1. wolframite-type scandium orthotantalate: r2SCAN calculated minimum direct band gap 4.64 eV
2. Ga₄SnO₈ (space group C2/m): HSE06 calculated minimum direct band gap 4.09 eV
3. Rb₂LaNb₂O₇Cl (space group P4/mmm): r2SCAN calculated minimum direct band gap 2.14 eV
4. Aurivillius-phase SrBi2Ta2O9 (space group Cmc21): HSE06 calculated minimum direct band gap 3.75 eV, calculated SOC-corrected band gap 3.74 eV [measured: band gap 3.94 eV (photoconductivity)]
5. Cd₄Te₂SeS (space group I4̄): HSE06 calculated minimum direct band gap 1.50 eV, calculated SOC-corrected band gap 1.32 eV
6. Ag₂Cr₂O₇ (disilver dichromate) (space group P1̄): HSE06 calculated minimum direct band gap 2.40 eV
7. Sc2WO6 (space group P321): HSE06 calculated minimum direct band gap 4.67 eV, calculated SOC-corrected band gap 4.50 eV
8. Mg₃Se₂S (space group Cmc2₁): HSE06 calculated minimum direct band gap 3.87 eV, calculated SOC-corrected band gap 3.79 eV
9. gurimite (barium orthovanadate): HSE06 calculated minimum direct band gap 5.55 eV [measured: optical gap 4.0 eV (rhombohedral, fundamental absorption boundary, optical absorption)]
10. Ruddlesden-Popper dibarium stannate (space group I4/mmm): HSE06 calculated minimum direct band gap 4.72 eV, calculated SOC-corrected band gap 4.37 eV
11. YAlTe₃ (space group Pnma): r2SCAN calculated minimum direct band gap 1.27 eV
12. ZnTe (zinc telluride): HSE06 calculated minimum direct band gap 2.24 eV, calculated SOC-corrected band gap 1.93 eV [measured: band gap 2.3 eV (300 K), band gap 2.25 eV (cubic, 300 K)]